* Sn2PdCa in Cmcm, no. 63, r2SCAN-optimized geometry with lattice parameters a < c < b: LAK + Boltzmann transport with a constant mean free path (remark: not checked against measurements) transverse ordinary magnetoresistance Δρ/ρ0 (three-axis mean, B × mean free path = 100 T·nm) 1.8 %, transverse ordinary magnetoresistance Δρ/ρ0 (three-axis mean, B × mean free path = 1000 T·nm) 37 %, longitudinal orbital magnetoresistance Δρ/ρ at Bℓ = 100 T nm, averaged over three axes 0.63 %, longitudinal orbital magnetoresistance Δρ/ρ at Bℓ = 1000 T nm, averaged over three axes 14 %
* Rh3YSi2 in Imma, no. 74, structure optimized with r2SCAN, axes chosen so that b > a > c: HSE06 + Boltzmann transport with a constant mean free path (remark: not checked against measurements) transverse ordinary magnetoresistance Δρ/ρ0 (three-axis mean, B × mean free path = 100 T·nm) 2.3 %, transverse ordinary magnetoresistance Δρ/ρ0 (three-axis mean, B × mean free path = 1000 T·nm) 79 %, longitudinal orbital magnetoresistance Δρ/ρ at Bℓ = 100 T nm, averaged over three axes 0.84 %, longitudinal orbital magnetoresistance Δρ/ρ at Bℓ = 1000 T nm, averaged over three axes 14 %
* Cu4KAs2 in R-3m, no. 166, geometry optimized at the r²SCAN level: HSE06 + Boltzmann transport with a constant mean free path (remark: not checked against measurements) transverse ordinary magnetoresistance Δρ/ρ0 (three-axis mean, B × mean free path = 100 T·nm) 1.1 %, transverse ordinary magnetoresistance Δρ/ρ0 (three-axis mean, B × mean free path = 1000 T·nm) 40 %, longitudinal orbital magnetoresistance Δρ/ρ at Bℓ = 100 T nm, averaged over three axes 1.1 %, longitudinal orbital magnetoresistance Δρ/ρ at Bℓ = 1000 T nm, averaged over three axes 24 %
* hexagonal Laves phase Os2Zr, geometry optimized at the r²SCAN level: HSE06 + Boltzmann transport with a constant mean free path (remark: not checked against measurements) transverse ordinary magnetoresistance Δρ/ρ0 (three-axis mean, B × mean free path = 100 T·nm) 2.5 %, transverse ordinary magnetoresistance Δρ/ρ0 (three-axis mean, B × mean free path = 1000 T·nm) 71 %, longitudinal orbital magnetoresistance Δρ/ρ at Bℓ = 100 T nm, averaged over three axes 1.4 %, longitudinal orbital magnetoresistance Δρ/ρ at Bℓ = 1000 T nm, averaged over three axes 30 %
* BaSb3 in C2/m, r2SCAN structure, axes c < b < a: LAK + Boltzmann transport with a constant mean free path (remark: not checked against measurements; without dispersion, so weakly bound layers or chains may lie too far apart; its Fermi surface is small, so slight doping could change this greatly) transverse ordinary magnetoresistance Δρ/ρ0 (three-axis mean, B × mean free path = 100 T·nm) 3.0 %, transverse ordinary magnetoresistance Δρ/ρ0 (three-axis mean, B × mean free path = 1000 T·nm) 110 %, longitudinal orbital magnetoresistance Δρ/ρ at Bℓ = 100 T nm, averaged over three axes 1.3 %, longitudinal orbital magnetoresistance Δρ/ρ at Bℓ = 1000 T nm, averaged over three axes 12 %
* In2Au4Rb in I4/mcm, no. 140, geometry optimized at the r²SCAN level: r²SCAN + spin-orbit coupling + Boltzmann transport with a constant mean free path (remark: not checked against measurements) transverse ordinary magnetoresistance Δρ/ρ0 (three-axis mean, B × mean free path = 100 T·nm) 8.1 %, transverse ordinary magnetoresistance Δρ/ρ0 (three-axis mean, B × mean free path = 1000 T·nm) 160 %, longitudinal orbital magnetoresistance Δρ/ρ at Bℓ = 100 T nm, averaged over three axes 4.4 %, longitudinal orbital magnetoresistance Δρ/ρ at Bℓ = 1000 T nm, averaged over three axes 56 %
* BaCd2 in Imma, r2SCAN structure, axes a < b < c: LAK + Boltzmann transport with a constant mean free path (remark: not checked against measurements) transverse ordinary magnetoresistance Δρ/ρ0 (three-axis mean, B × mean free path = 100 T·nm) 4.5 %, transverse ordinary magnetoresistance Δρ/ρ0 (three-axis mean, B × mean free path = 1000 T·nm) 88 %, longitudinal orbital magnetoresistance Δρ/ρ at Bℓ = 100 T nm, averaged over three axes 2.3 %, longitudinal orbital magnetoresistance Δρ/ρ at Bℓ = 1000 T nm, averaged over three axes 28 %
* AgRbF3 in I4/mcm, no. 140, geometry optimized at the r²SCAN level: LAK + Boltzmann transport with a constant mean free path (remark: not checked against measurements) transverse ordinary magnetoresistance Δρ/ρ0 (three-axis mean, B × mean free path = 100 T·nm) 1.3 %, transverse ordinary magnetoresistance Δρ/ρ0 (three-axis mean, B × mean free path = 1000 T·nm) 40 %, longitudinal orbital magnetoresistance Δρ/ρ at Bℓ = 100 T nm, averaged over three axes 0.63 %, longitudinal orbital magnetoresistance Δρ/ρ at Bℓ = 1000 T nm, averaged over three axes 13 %
* Sn2NaAs2 in R-3m, no. 166, geometry optimized at the r²SCAN level: HSE06 + Boltzmann transport with a constant mean free path (remark: not checked against measurements; without dispersion, so weakly bound layers or chains may lie too far apart) transverse ordinary magnetoresistance Δρ/ρ0 (three-axis mean, B × mean free path = 100 T·nm) 0.93 %, transverse ordinary magnetoresistance Δρ/ρ0 (three-axis mean, B × mean free path = 1000 T·nm) 40 %, longitudinal orbital magnetoresistance Δρ/ρ at Bℓ = 100 T nm, averaged over three axes 0.53 %, longitudinal orbital magnetoresistance Δρ/ρ at Bℓ = 1000 T nm, averaged over three axes 20 %
* Hf5ZnSb3 in P63/mcm, r2SCAN structure: HSE06 + Boltzmann transport with a constant mean free path (remark: not checked against measurements) transverse ordinary magnetoresistance Δρ/ρ0 (three-axis mean, B × mean free path = 100 T·nm) 4.7 %, transverse ordinary magnetoresistance Δρ/ρ0 (three-axis mean, B × mean free path = 1000 T·nm) 62 %, longitudinal orbital magnetoresistance Δρ/ρ at Bℓ = 100 T nm, averaged over three axes 2.5 %, longitudinal orbital magnetoresistance Δρ/ρ at Bℓ = 1000 T nm, averaged over three axes 27 %
* YPdZn in P-62m, r2SCAN structure: r²SCAN + spin-orbit coupling + Boltzmann transport with a constant mean free path (remark: not checked against measurements) transverse ordinary magnetoresistance Δρ/ρ0 (three-axis mean, B × mean free path = 100 T·nm) 2.9 %, transverse ordinary magnetoresistance Δρ/ρ0 (three-axis mean, B × mean free path = 1000 T·nm) 59 %, longitudinal orbital magnetoresistance Δρ/ρ at Bℓ = 100 T nm, averaged over three axes 1.7 %, longitudinal orbital magnetoresistance Δρ/ρ at Bℓ = 1000 T nm, averaged over three axes 28 %
* V2HfH4 in I4_1/a, no. 88, geometry optimized at the r²SCAN level: r²SCAN + spin-orbit coupling + Boltzmann transport with a constant mean free path (remark: not checked against measurements) transverse ordinary magnetoresistance Δρ/ρ0 (three-axis mean, B × mean free path = 100 T·nm) 1.2 %, transverse ordinary magnetoresistance Δρ/ρ0 (three-axis mean, B × mean free path = 1000 T·nm) 40 %, longitudinal orbital magnetoresistance Δρ/ρ at Bℓ = 100 T nm, averaged over three axes 0.67 %, longitudinal orbital magnetoresistance Δρ/ρ at Bℓ = 1000 T nm, averaged over three axes 15 %
* orthorhombic Pt3Si, structure optimized with r2SCAN, axes chosen so that b > a > c: HSE06 + Boltzmann transport with a constant mean free path (remark: not checked against measurements) transverse ordinary magnetoresistance Δρ/ρ0 (three-axis mean, B × mean free path = 100 T·nm) 4.5 %, transverse ordinary magnetoresistance Δρ/ρ0 (three-axis mean, B × mean free path = 1000 T·nm) 100 %, longitudinal orbital magnetoresistance Δρ/ρ at Bℓ = 100 T nm, averaged over three axes 2.8 %, longitudinal orbital magnetoresistance Δρ/ρ at Bℓ = 1000 T nm, averaged over three axes 42 %
* MoSi2-type ZnTi2 in I4/mmm, no. 139, geometry optimized at the r²SCAN level: r²SCAN + Boltzmann transport with a constant mean free path (remark: not checked against measurements) transverse ordinary magnetoresistance Δρ/ρ0 (three-axis mean, B × mean free path = 100 T·nm) 0.49 %, transverse ordinary magnetoresistance Δρ/ρ0 (three-axis mean, B × mean free path = 1000 T·nm) 23 %, longitudinal orbital magnetoresistance Δρ/ρ at Bℓ = 100 T nm, averaged over three axes 0.20 %, longitudinal orbital magnetoresistance Δρ/ρ at Bℓ = 1000 T nm, averaged over three axes 9.1 %
* Heusler InAu2Lu, geometry optimized at the r²SCAN level: r²SCAN + spin-orbit coupling + Boltzmann transport with a constant mean free path (remark: not checked against measurements) transverse ordinary magnetoresistance Δρ/ρ0 (three-axis mean, B × mean free path = 100 T·nm) 1.2 %, transverse ordinary magnetoresistance Δρ/ρ0 (three-axis mean, B × mean free path = 1000 T·nm) 38 %, longitudinal orbital magnetoresistance Δρ/ρ at Bℓ = 100 T nm, averaged over three axes 0.69 %, longitudinal orbital magnetoresistance Δρ/ρ at Bℓ = 1000 T nm, averaged over three axes 18 %
* Sn2Mg2Ba in P4/nmm, no. 129, geometry optimized at the r²SCAN level: r²SCAN + spin-orbit coupling + Boltzmann transport with a constant mean free path (remark: not checked against measurements) transverse ordinary magnetoresistance Δρ/ρ0 (three-axis mean, B × mean free path = 100 T·nm) 3.0 %, transverse ordinary magnetoresistance Δρ/ρ0 (three-axis mean, B × mean free path = 1000 T·nm) 120 %, longitudinal orbital magnetoresistance Δρ/ρ at Bℓ = 100 T nm, averaged over three axes 0.35 %, longitudinal orbital magnetoresistance Δρ/ρ at Bℓ = 1000 T nm, averaged over three axes 4.5 %